Crystal & Space group & Case & Method & Result \\
\hline
ordered Mg$_{0.5}$Zn$_{0.5}$SiP$_2$ & I$\bar{4}$ & - & PET-OMat-S (machine-learned potential) & stiffness matrix element C44 58.05 GPa; Hill-averaged Poisson ratio 0.263; longitudinal sound velocity v$_l$ (polycrystalline) 6.972 km s⁻¹; polycrystalline transverse sound velocity 3.954 km s⁻¹; Debye temperature (elastic) 480.0 K \\
Ta3MoAs3P & Cm & (010) surface, 6.7 Å film & DFT (PBEsol) & density of electronic states g(E) within roughly 0.2 eV on either side of the Fermi level 0.682 states/eV per atom \\